Computed values

Formula	Symmetry	Method	Remark	Result
LaY₂Fe₄Rh₂GeSi₅	#63	r²SCAN	-	formation energy -0.73 eV per atom
Y₂Ge	#74	r²SCAN	the magnetic order is undecided	largest atomic moment 0.06 μB; magnetisation 0.00 T; size of the spin polarisation at Fermi level 11 %; lead of parallel spins over the best other order 0.0 meV per magnetic atom
MoNi₂Si₂	#57	r²SCAN	-	magnetic moment 0.00 μB per atom
Cu₂SnO₅	#3	r2SCAN+rVV10	-	density 6.41 g/cm³; energy above competing phases 109 meV/atom; cohesive energy 4.29 eV/atom; states at Fermi level 0.13 per eV per atom